Relaxed structures from a DFT study of As on N's site at the threading screw (c-type) dislocation in AlN (P63mc)

They can include metastable forms and reference structures, such as a clean host or a free molecule. Learned potentials proposed many of the starting structures, and made any amorphous part.

The defect in the dipole's cell (Al336AsN335), relaxed in r2SCAN:
672
Lattice="17.0646 -18.8737 2.4891 20.2065 18.8737 -2.4891 0 0 9.9566" pbc="T T T"
N 26.65 11.679 -1.41
N 17.373 11.691 -1.33
N 15.81 14.383 -1.325
N 20.463 11.697 -1.201
N 23.558 11.695 -1.229
N 18.91 14.413 -1.097
Al 14.23 9.902 -1.027
N 22.015 14.404 -1.045
Al 26.674 9.878 -0.864
Al 15.797 7.231 -0.822
Al 17.348 9.895 -0.766
Al 15.787 12.572 -0.837
N 20.457 17.109 -0.796
Al 25.107 7.199 -0.732
Al 23.561 9.891 -0.682
Al 25.125 12.577 -0.669
Al 18.894 7.197 -0.642
Al 22.001 7.196 -0.611
Al 20.453 9.892 -0.648
Al 18.902 12.591 -0.622
Al 22.013 12.585 -0.569
Al 17.337 4.51 -0.55
Al 20.438 4.504 -0.455
Al 23.547 4.505 -0.502
Al 17.334 15.288 -0.517
Al 20.461 15.279 -0.387
Al 18.881 1.814 -0.221
Al 21.971 1.814 -0.205
N 4.923 4.51 -0.108
N 31.292 1.896 0.029
Al 23.477 -0.882 0.128
Al 1.821 0.885 0.09
Al 4.912 0.884 0.091
Al 35.991 0.883 0.133
N 7.986 4.622 0.096
Al 14.106 -0.92 0.203
N 9.339 2.083 0.178
N 32.859 4.529 0.203
Al 29.472 -1.171 0.28
Al 26.495 -0.913 0.28
Al 7.95 0.929 0.252
Al 32.872 0.908 0.257
N 9.6 7.216 0.401
Al 15.761 -3.58 0.498
Al 25.057 -3.597 0.531
Al 6.463 3.599 0.481
N 11.158 9.906 0.542
N 11.068 -4.507 0.605
N 29.755 -4.51 0.649
N 11.16 4.514 0.589
Al 11.065 1.503 0.677
N 29.725 4.515 0.68
Al 12.663 -3.53 0.829
Al 7.983 6.356 0.807
N 12.71 7.214 0.76
Al 26.599 -6.339 0.887
Al 28.083 -3.714 0.923
Al 29.854 1.078 0.913
Al 31.359 3.613 0.912
Al 9.452 3.78 0.884
N 28.189 7.193 0.892
N 14.26 9.91 0.876
N 12.871 1.97 1.04
N 26.637 9.876 1.036
N 7.985 -4.489 1.061
N 31.181 -1.844 1.082
N 14.278 4.561 1.1
N 15.814 7.217 1.079
N 17.365 9.9 1.132
N 15.823 12.599 1.057
Al 11.133 -6.29 1.184
N 9.569 -1.738 1.228
N 26.608 4.52 1.158
Al 11.119 6.314 1.167
N 25.075 7.197 1.164
N 23.543 9.898 1.218
N 25.099 12.594 1.233
Al 9.576 -8.996 1.326
Al 29.731 -6.285 1.256
N 28.179 1.889 1.326
N 17.338 4.478 1.35
Al 29.786 6.29 1.284
N 18.898 7.185 1.258
N 21.991 7.185 1.291
Al 12.674 9.009 1.315
N 20.454 9.895 1.252
N 18.918 12.606 1.277
N 22.008 12.601 1.33
N 4.911 -4.478 1.352
N 20.434 4.476 1.446
N 23.534 4.476 1.4
N 17.392 15.32 1.378
Al 9.57 -3.619 1.515
N 6.44 -1.776 1.531
Al 28.225 8.981 1.477
Al 14.229 11.701 1.466
N 20.475 15.304 1.511
Al 8.022 -6.303 1.558
Al 31.256 -3.607 1.582
N 34.374 -1.734 1.617
N 15.759 1.752 1.586
N 25.08 1.771 1.605
Al 12.701 3.689 1.561
Al 28.204 3.691 1.642
Al 14.234 6.351 1.577
Al 15.787 9.013 1.621
N 3.362 -1.771 1.671
N 18.867 1.772 1.68
N 21.975 1.774 1.696
Al 26.652 6.32 1.661
Al 25.104 8.989 1.73
Al 26.659 11.65 1.673
Al 17.351 11.686 1.744
Al 15.815 14.37 1.724
Al 17.33 6.301 1.818
Al 18.895 8.99 1.803
Al 22.002 8.989 1.842
Al 23.562 11.683 1.849
Al 6.478 -3.611 1.921
Al 15.765 3.611 1.92
Al 20.44 6.295 1.922
Al 23.549 6.296 1.876
Al 20.456 11.685 1.875
N 17.29 -0.928 1.997
N 20.409 -0.921 1.99
N 23.512 -0.923 2.031
N 1.815 0.925 1.99
N 4.914 0.93 1.996
N 35.974 0.937 2.028
Al 25.104 3.611 1.987
Al 18.912 14.378 1.978
Al 22.02 14.376 2.032
Al 3.368 -3.601 2.08
N 14.085 -0.975 2.123
N 7.955 0.941 2.116
Al 18.874 3.604 2.084
Al 21.986 3.603 2.105
Al 7.893 -0.886 2.226
N 26.587 -0.936 2.16
Al 10.678 -0.715 2.206
Al 14.127 0.95 2.193
N 32.831 1.005 2.155
N 18.881 -14.372 2.33
N 18.862 -3.61 2.264
N 21.977 -3.61 2.283
Al 4.905 -0.911 2.338
Al 32.8 -0.866 2.291
Al 17.304 0.912 2.343
Al 26.628 0.913 2.267
Al 20.489 17.068 2.281
N 15.763 -14.369 2.422
N 20.425 -6.294 2.442
N 15.746 -3.618 2.393
N 25.092 -3.61 2.435
Al 1.811 -0.908 2.376
Al 35.962 -0.903 2.373
Al 20.418 0.913 2.381
Al 23.529 0.916 2.378
N 10.98 1.002 2.439
N 6.48 3.623 2.386
N 17.322 -11.685 2.514
N 20.431 -11.676 2.485
N 18.874 -8.988 2.521
N 17.314 -6.299 2.495
N 23.541 -6.298 2.539
N 23.526 -11.642 2.605
N 15.767 -9.002 2.634
N 21.98 -8.975 2.554
N 14.208 -11.674 2.692
N 25.1 -8.989 2.735
N 14.207 -6.341 2.694
N 12.636 -3.683 2.734
Al 15.732 -1.767 2.732
Al 18.856 -1.78 2.671
Al 21.961 -1.78 2.691
Al 3.368 1.783 2.675
N 9.556 3.702 2.743
N 8.027 6.332 2.707
N 26.652 -6.314 2.785
N 28.2 -3.643 2.805
Al 25.05 -1.769 2.81
Al 6.445 1.788 2.775
Al 34.43 1.786 2.792
N 31.262 3.638 2.804
Al 17.333 -15.292 2.874
Al 20.432 -15.293 2.855
N 12.645 -8.994 2.89
Al 20.42 -4.477 2.918
As 29.981 -0.405 2.894
Al 14.234 -15.288 3.039
Al 18.883 -12.595 3.033
N 11.085 -11.677 3.002
Al 17.321 -4.479 2.971
Al 23.523 -4.479 3.005
Al 9.497 1.856 3.045
Al 4.915 4.488 2.967
Al 15.783 -12.593 3.134
Al 21.975 -12.584 3.08
Al 17.335 -9.897 3.146
Al 20.428 -9.885 3.109
Al 18.878 -7.184 3.073
Al 21.972 -7.174 3.1
N 11.086 -6.306 3.085
N 11.16 6.286 3.067
Al 23.515 -9.865 3.224
N 9.537 -8.993 3.225
Al 15.789 -7.206 3.197
N 29.786 -6.251 3.165
Al 14.24 -4.541 3.18
Al 28.056 -1.836 3.158
Al 7.981 4.528 3.228
N 29.737 6.291 3.19
N 12.712 8.982 3.215
Al 14.233 -9.891 3.328
Al 25.071 -7.19 3.277
Al 26.606 -4.509 3.27
Al 12.725 -1.961 3.322
Al 31.283 1.868 3.327
Al 32.884 4.501 3.264
Al 12.685 -12.575 3.383
N 9.43 -3.726 3.384
N 28.195 8.983 3.377
N 14.274 11.681 3.364
Al 26.636 -9.866 3.473
Al 12.681 -7.205 3.482
N 7.962 -6.332 3.458
N 31.375 -3.515 3.501
N 12.668 3.528 3.458
N 28.098 3.699 3.524
N 14.249 6.279 3.471
Al 9.567 7.201 3.472
N 15.811 8.982 3.519
Al 11.127 -9.896 3.629
Al 28.194 -7.169 3.58
N 26.612 6.324 3.561
N 25.085 8.993 3.63
Al 11.125 9.897 3.621
N 17.386 11.67 3.64
N 26.642 11.666 3.574
N 15.881 14.351 3.608
Al 11.104 -4.518 3.671
Al 11.075 4.506 3.687
N 17.346 6.273 3.717
N 18.912 8.974 3.702
N 22.002 8.984 3.743
N 23.558 11.697 3.75
Al 9.571 -7.212 3.844
Al 29.752 -4.461 3.761
N 6.439 -3.577 3.83
N 10.967 -1.369 3.804
N 15.781 3.566 3.81
Al 29.755 4.512 3.786
N 20.443 6.275 3.821
N 23.534 6.28 3.777
Al 12.663 7.2 3.85
N 20.469 11.689 3.775
N 29.539 1.142 3.901
N 25.069 3.581 3.893
N 18.937 14.392 3.879
N 22.028 14.402 3.933
N 3.355 -3.573 3.979
N 18.879 3.576 3.982
N 21.975 3.576 4.004
Al 28.219 7.197 3.966
Al 14.229 9.891 3.956
N 7.915 -0.866 4.073
N 26.517 0.849 4.141
N 14.116 0.867 4.107
Al 26.666 9.873 4.119
Al 15.812 12.554 4.132
Al 7.975 -4.597 4.178
Al 9.294 -2.058 4.206
N 4.899 -0.875 4.237
N 32.991 -0.814 4.191
N 17.298 0.878 4.236
Al 14.194 4.493 4.154
Al 15.775 7.196 4.156
Al 25.092 7.214 4.249
Al 17.347 9.878 4.211
N 20.5 17.103 4.183
N 1.827 -0.875 4.274
N 36.026 -0.864 4.267
N 20.411 0.882 4.278
N 23.498 0.878 4.275
Al 12.445 1.767 4.262
Al 27.942 1.972 4.277
Al 26.616 4.576 4.267
Al 18.885 7.188 4.335
Al 20.451 9.886 4.329
Al 23.556 9.895 4.297
Al 25.126 12.58 4.31
Al 4.913 -4.505 4.43
Al 31.454 -1.821 4.396
Al 17.308 4.498 4.425
Al 21.993 7.194 4.368
Al 18.911 12.575 4.356
Al 22.016 12.584 4.41
Al 20.426 4.5 4.522
Al 23.535 4.504 4.477
Al 17.374 15.255 4.467
N 15.797 -1.824 4.628
N 18.881 -1.81 4.57
N 21.988 -1.811 4.591
N 3.401 1.813 4.574
Al 15.697 1.806 4.604
Al 20.477 15.273 4.59
Al 6.447 -1.809 4.669
N 25.116 -1.816 4.713
Al 34.475 -1.801 4.694
N 6.533 1.811 4.676
Al 18.85 1.81 4.748
Al 25.052 1.808 4.707
N 34.497 1.853 4.683
N 17.323 -15.257 4.773
N 20.435 -15.261 4.755
N 20.432 -4.498 4.818
Al 3.37 -1.809 4.756
Al 21.961 1.811 4.773
N 14.205 -15.243 4.932
N 18.881 -12.576 4.933
N 17.325 -4.508 4.87
N 23.552 -4.503 4.906
N 9.714 1.859 4.903
N 4.948 4.5 4.869
N 15.766 -12.571 5.033
N 21.989 -12.569 4.981
N 17.329 -9.896 5.045
N 20.435 -9.882 5.009
N 18.88 -7.195 4.973
N 21.989 -7.187 5.001
N 23.541 -9.873 5.122
N 15.785 -7.232 5.095
N 14.264 -4.619 5.076
N 28.276 -1.848 5.051
Al 17.338 -0.88 5.069
Al 20.429 -0.882 5.067
Al 23.535 -0.88 5.108
Al 1.846 0.887 5.067
Al 4.953 0.882 5.08
Al 36.034 0.892 5.104
N 31.552 2.059 5.144
N 8.064 4.518 5.118
Al 17.333 -17.088 5.179
N 14.209 -9.887 5.227
N 25.103 -7.202 5.173
N 26.669 -4.528 5.156
N 12.912 -2.079 5.156
Al 14.3 -0.924 5.23
Al 8.143 0.923 5.181
N 32.908 4.601 5.157
N 12.648 -12.562 5.276
Al 18.881 -3.578 5.343
Al 26.687 -0.915 5.261
Al 32.996 0.954 5.274
Al 18.884 -14.392 5.409
N 26.669 -9.881 5.372
N 12.65 -7.212 5.384
Al 21.982 -3.58 5.36
N 9.612 7.198 5.369
Al 15.782 -14.389 5.501
N 11.093 -9.896 5.529
N 28.237 -7.192 5.479
Al 20.429 -6.276 5.52
Al 15.787 -3.596 5.459
Al 25.088 -3.588 5.517
Al 6.487 3.582 5.475
N 11.156 9.883 5.519
Al 17.337 -11.695 5.592
Al 20.43 -11.686 5.563
Al 18.883 -8.985 5.598
Al 21.975 -8.975 5.634
Al 17.336 -6.288 5.569
Al 23.531 -6.281 5.618
N 11.091 -4.51 5.57
N 29.832 -4.495 5.649
N 11.181 4.507 5.58
Al 23.515 -11.668 5.692
Al 15.795 -9.008 5.714
N 9.541 -7.207 5.744
Al 11.186 -1.498 5.655
Al 29.857 1.426 5.72
N 29.744 4.499 5.68
N 12.706 7.197 5.746
Al 14.234 -11.687 5.768
Al 25.078 -8.986 5.812
Al 14.267 -6.352 5.788
Al 9.586 3.532 5.805
Al 8.021 6.297 5.778
Al 26.631 -6.299 5.86
Al 12.798 -3.775 5.864
Al 28.185 -3.583 5.858
Al 31.446 3.727 5.933
N 28.19 7.2 5.867
N 14.261 9.887 5.854
Al 12.68 -9.001 5.969
N 9.38 -1.965 6.019
N 14.264 4.491 6.036
N 26.648 9.897 6.018
N 15.86 12.526 6.032
Al 11.127 -11.688 6.087
Al 11.132 -6.308 6.15
N 7.973 -4.555 6.081
N 28.042 1.926 6.123
N 15.808 7.193 6.052
N 25.078 7.209 6.149
N 17.375 9.871 6.109
N 31.499 -1.839 6.243
N 12.679 1.74 6.204
N 26.6 4.547 6.166
Al 11.116 6.29 6.157
N 18.902 7.178 6.236
N 20.458 9.891 6.231
N 23.547 9.904 6.197
N 25.111 12.606 6.21
Al 9.577 -8.998 6.303
Al 29.743 -6.282 6.254
N 4.914 -4.472 6.33
N 17.338 4.48 6.328
Al 29.782 6.293 6.266
N 21.993 7.186 6.269
Al 12.674 8.993 6.294
N 18.927 12.593 6.258
N 22.015 12.604 6.31
N 20.436 4.476 6.423
N 23.532 4.477 6.377
Al 14.235 11.68 6.435
N 17.396 15.285 6.372
Al 9.55 -3.683 6.542
N 15.807 1.779 6.508
Al 12.679 3.622 6.49
Al 14.228 6.305 6.53
Al 28.231 8.99 6.456
N 20.482 15.302 6.489
Al 8.017 -6.344 6.561
Al 31.363 -3.681 6.575
N 34.502 -1.781 6.593
N 6.493 -1.747 6.565
N 18.881 1.775 6.649
N 25.086 1.755 6.607
Al 28.174 3.656 6.612
Al 15.787 8.994 6.594
N 3.388 -1.768 6.657
N 21.98 1.773 6.674
Al 26.655 6.336 6.653
Al 25.111 9.003 6.711
Al 17.371 11.65 6.726
Al 26.682 11.683 6.651
Al 15.863 14.268 6.734
Al 17.332 6.299 6.795
Al 18.903 8.979 6.782
Al 22.008 8.99 6.821
Al 23.572 11.691 6.827
Al 6.486 -3.605 6.9
Al 30.096 -0.944 6.935
Al 15.771 3.614 6.897
Al 20.444 6.293 6.899
Al 23.552 6.297 6.853
Al 20.466 11.682 6.854
N 17.333 -0.927 6.974
N 20.429 -0.921 6.968
N 23.535 -0.928 7.004
N 1.849 0.925 6.968
N 4.962 0.932 6.975
N 36.035 0.931 7.006
Al 25.1 3.606 6.962
Al 18.926 14.37 6.959
Al 22.03 14.379 7.011
N 17.363 -17.051 7.076
Al 3.378 -3.599 7.062
N 14.293 -0.938 7.095
N 33.01 0.94 7.144
N 8.166 0.979 7.101
Al 18.879 3.605 7.058
Al 21.988 3.603 7.083
N 18.875 -3.611 7.244
N 26.694 -0.979 7.164
Al 8.125 -0.945 7.173
Al 32.994 -0.899 7.25
Al 11.571 0.719 7.184
Al 14.355 0.889 7.204
Al 26.693 0.932 7.223
N 18.896 -14.371 7.309
N 21.981 -3.613 7.26
Al 4.948 -0.908 7.322
N 30.107 0.758 7.334
Al 17.34 0.914 7.317
Al 20.482 17.066 7.261
N 15.786 -14.354 7.4
N 20.429 -6.298 7.421
N 15.768 -3.62 7.365
N 25.088 -3.63 7.414
N 11.27 -0.998 7.418
Al 1.841 -0.908 7.359
Al 36.023 -0.909 7.356
Al 20.428 0.913 7.356
Al 23.533 0.911 7.354
N 6.502 3.62 7.371
N 17.331 -11.68 7.492
N 20.442 -11.682 7.464
N 18.879 -8.99 7.499
N 21.987 -8.988 7.534
N 17.322 -6.303 7.47
N 23.539 -6.307 7.518
N 23.548 -11.678 7.588
N 15.773 -8.994 7.614
Al 3.398 1.785 7.65
N 14.223 -11.651 7.668
N 25.097 -9.012 7.709
N 14.222 -6.328 7.688
N 28.151 -3.779 7.732
N 12.693 -3.698 7.723
Al 18.878 -1.781 7.653
Al 21.973 -1.783 7.666
Al 6.519 1.771 7.71
N 9.614 3.685 7.71
N 8.039 6.341 7.67
Al 20.449 -15.294 7.832
N 26.635 -6.368 7.751
Al 15.803 -1.784 7.754
Al 25.067 -1.781 7.763
Al 34.507 1.792 7.78
N 31.337 3.623 7.803
Al 17.349 -15.288 7.852
N 12.646 -8.986 7.868
Al 17.332 -4.485 7.946
Al 20.424 -4.481 7.897
Al 4.927 4.481 7.949
Al 14.256 -15.267 8.003
Al 18.89 -12.594 8.011
N 11.089 -11.67 7.989
Al 23.516 -4.487 7.986
Al 12.752 -1.852 8.024
Al 31.41 1.753 8.045
Al 15.791 -12.582 8.111
Al 21.985 -12.596 8.061
Al 17.339 -9.894 8.126
Al 20.431 -9.89 8.088
Al 18.881 -7.186 8.052
Al 21.972 -7.185 8.079
N 11.09 -6.281 8.051
N 29.778 -6.301 8.149
N 11.164 6.308 8.059
Al 23.521 -9.892 8.2
N 9.541 -8.975 8.204
Al 15.798 -7.202 8.184
Al 26.575 -4.578 8.231
Al 14.268 -4.525 8.208
Al 28.026 -2.037 8.232
Al 8.009 4.542 8.157
N 29.738 6.259 8.164
N 12.713 8.994 8.194
Al 14.24 -9.877 8.308
Al 25.059 -7.219 8.252
Al 9.525 1.964 8.301
Al 32.914 4.496 8.265
N 14.265 11.688 8.337
Al 12.708 -12.539 8.367
Al 26.634 -9.887 8.449
N 31.475 -3.789 8.438
N 9.582 -3.524 8.44
N 12.821 3.729 8.36
N 14.289 6.335 8.431
N 28.199 8.973 8.355
Al 12.683 -7.195 8.456
N 8.002 -6.274 8.456
N 29.821 -1.682 8.505
N 28.161 3.528 8.518
N 26.638 6.287 8.549
Al 9.568 7.204 8.456
N 15.82 9.004 8.495
Al 11.127 -9.887 8.61
Al 28.184 -7.195 8.56
Al 11.147 4.521 8.646
N 25.095 8.986 8.608
Al 11.121 9.892 8.598
Al 11.175 -4.501 8.669
Al 29.746 -4.491 8.704
Al 29.794 4.46 8.746
N 17.358 6.284 8.698
N 18.913 8.983 8.683
N 22.004 8.986 8.721
Al 9.587 -7.193 8.835
N 6.469 -3.562 8.791
N 11.283 1.372 8.782
N 15.812 3.58 8.807
N 20.45 6.279 8.799
N 23.541 6.279 8.752
Al 12.68 7.216 8.816
N 25.076 3.575 8.861
N 3.371 -3.571 8.961
N 18.896 3.578 8.958
N 21.986 3.579 8.983
Al 28.232 7.183 8.951
Al 8.056 -4.488 9.135
N 8.133 -0.863 9.087
N 32.913 -0.908 9.121
N 26.559 0.842 9.148
N 14.335 0.869 9.051
Al 31.489 -2.085 9.202
Al 9.803 -1.763 9.243
N 4.949 -0.875 9.215
N 17.352 0.879 9.216
Al 12.956 2.061 9.184
Al 26.655 4.514 9.227
Al 14.275 4.601 9.152
N 1.831 -0.879 9.257
N 35.998 -0.877 9.256
N 20.426 0.881 9.256
N 23.504 0.876 9.25
Al 4.942 -4.492 9.406
Al 28.055 1.828 9.4
N 3.369 1.814 9.548
Al 6.551 -1.801 9.584
N 18.847 -1.81 9.553
N 21.947 -1.816 9.565
N 6.452 1.828 9.606
Al 15.804 1.813 9.647
N 20.45 -15.26 9.732
Al 3.396 -1.806 9.727
N 15.716 -1.809 9.656
N 25.007 -1.835 9.656
Al 34.436 -1.817 9.673
Al 25.057 1.819 9.664
N 34.419 1.82 9.68
N 17.34 -15.256 9.753
N 17.298 -4.501 9.849
N 20.415 -4.5 9.797
N 14.231 -15.244 9.905
N 18.884 -12.573 9.911
N 23.524 -4.513 9.886
N 12.535 -1.857 9.883
N 15.771 -12.565 10.011
N 21.993 -12.575 9.961
N 17.322 -9.885 10.025
N 20.43 -9.883 9.988
N 18.868 -7.191 9.953
N 21.977 -7.191 9.979
Al 20.4 -0.882 10.047
N 23.534 -9.881 10.098
N 15.76 -7.201 10.081
N 26.595 -4.606 10.132
N 14.183 -4.519 10.098
N 27.874 -2.06 10.086
Al 17.296 -0.878 10.059
Al 17.367 -17.086 10.158
N 14.206 -9.881 10.207
N 25.078 -7.229 10.151
N 12.66 -12.566 10.265
Al 18.862 -3.578 10.322
Al 21.962 -3.581 10.34
Al 18.895 -14.39 10.387
N 26.664 -9.884 10.351
N 12.635 -7.203 10.353
Al 15.797 -14.383 10.476
Al 20.432 -11.687 10.541
N 11.09 -9.899 10.508
N 28.217 -7.206 10.462
Al 20.42 -6.277 10.499
Al 17.338 -11.689 10.571
Al 18.879 -8.983 10.578
Al 21.971 -8.977 10.611
Al 17.324 -6.28 10.552
Al 23.518 -6.288 10.595
Al 23.52 -11.672 10.662
Al 15.784 -8.99 10.694
N 9.544 -7.2 10.731
Al 14.239 -11.681 10.751
Al 25.069 -8.999 10.791
Al 14.225 -6.298 10.76
Al 12.676 -8.993 10.946
Al 11.125 -11.697 11.06
N 17.328 -17.06 12.059
